Computed values

amorphous InGaZnO_x (In/Ga/Zn molar ratio 1/1/2), Zn atom (bonded to 4 O; 3.69 Å from the defect) at an O vacancy (charge 0; the missing O was bonded to 2 Ga and 1 Zn; nearest metals Ga at 1.6 Å, Ga at 1.6 Å, Zn at 2.4 Å, Zn at 3.2 Å and Zn at 3.6 Å) by r2SCAN (remark: such values missed their lab check; a learned potential made the glass; the sign means little, as η is near 1) → electric quadrupole interaction constant C_Q(⁶⁷Zn) -23.6 MHz, asymmetry parameter of the nuclear quadrupole interaction 0.95
wurtzite Al₀.₇₅Sc₀.₂₅N with 4.17% Y on the cation sublattice, stress-free, one quasi-random Al34Sc12Y2N48 cell by r2SCAN (remark: the same calculation in r2SCAN+rVV10 missed its lab check) → ε_∞ perpendicular to c 4.90, high-frequency dielectric constant parallel to the c axis 5.08
shorted thin-film capacitor of wurtzite-structured AlN(0001) with N-terminated HfN(111) as top and bottom electrodes, 8 cation planes thick, rock-salt HfN strained to fit the film, abrupt single-domain model by r²SCAN+rVV10 (remark: not checked against measurements) → zero-field P_z of the mid-film structure (layered hexagonal reference) 139.4 μC/cm², electric displacement field at the center of the film 143.3 μC/cm², out-of-plane strain at the film centre with respect to bulk constrained to the same in-plane lattice 0.4 %, mean out-of-plane polar cation–anion off-centring in the bulk material 0.59 Å
bare Cu(111), reaction SiMe2(C2H4CF3)(NMe2) → C7H15F3NSi* + H* (by C-H scission; SiMe2(C2H4CF3)(NMe2) = (dimethylamino)dimethyl(3,3,3-trifluoropropyl)silane), 0.88 nm² cell by r²SCAN+rVV10 (remark: not checked against measurements) → ΔE_r for forming the adsorbed products from the non-interacting reactants -0.41 eV
amorphous InGaZnO_x (In/Ga/Zn molar ratio 2/1/2), O atom (bonded to 2 In and 1 Zn; 2.79 Å from the defect) at an O vacancy holding one H (charge -1; as H on metal; the missing O was bonded to 1 In, 1 Ga and 1 Zn; nearest metals Ga at 1.9 Å, Zn at 1.9 Å, In at 2.2 Å, In at 3.5 Å and Ga at 3.5 Å) by HSE06 on r²SCAN geometries (remark: such values missed their lab check; a learned potential made the glass; it may ionize in a larger cell; metals trap two of the electrons, and in HSE06 such forms are almost never as stable as charge +1) → ¹⁷O NMR quadrupolar coupling parameter C_Q 5.11 MHz
a-Al₂O₃ slab with 7.2 surface OH per nm², HfCl4 adsorbed on a full inhibitor layer of ethanol (bound by EtOH + OH* → C2H5O* + H2O; 5.4 per nm²), less one molecule per cell,, 1.11 nm² cell by HSE06-D3(BJ)//r²SCAN+rVV10 (remark: not checked against measurements; one patch of a glass that a learned potential made; the slab has a lower form) → E_ads of the molecule (negative = bound) -1.57 eV
N vacancy close to the Si₃N₄/GaN interface for the two polar orientations of GaN, 3.4 Å into the amorphous Si3N4 from interface 1, the Ga face, (0001), of GaN against Si3N4, at a site bonded to 3 Si by HSE06 (remark: one site in one model; this method missed its lab check) → defect level above the GaN VBM for a change of charge from +1 to 0 with atoms frozen in the initial-state geometry 3.79 eV, E(q = 0, geometry of q = +1) − E(q = 0, relaxed geometry) 1.05 eV, defect level above the GaN VBM for a change of charge from 0 to +1 with atoms frozen in the initial-state geometry 1.71 eV, E(q = +1, geometry of q = 0) − E(q = +1, relaxed geometry) 1.03 eV, mass-weighted atomic displacement on charge capture or emission, ΔQ (+1/0) 3.4 amu^½ Å
kotulskite (PdTe), r2SCAN structure by HSE06 → ρ₀λ product along a (constant mean free path approximation) 13.9 ×10⁻¹⁶ Ω m², (ρ₀λ)_c, constant mean free path 7.69 ×10⁻¹⁶ Ω m², ρ×λ figure of merit (constant mean free path, from the isotropic average of the conductivity tensor) 11.0 ×10⁻¹⁶ Ω m²